First-principles data

Compound & System & Functional & Remark & Quadrupole coupling C_Q of ¹⁷O [MHz] \\
\hline
InGaZnO₄ (amorphous, low density, 5.53 g/cm³) & O atom (bonded to 2 In and 1 Ga at 1.83 to 2.11 Å), defect-free, melt-quenched sample 7 & HSE06 on r2SCAN geometries & such values missed their lab check; a learned potential made the glass & 4.84 \\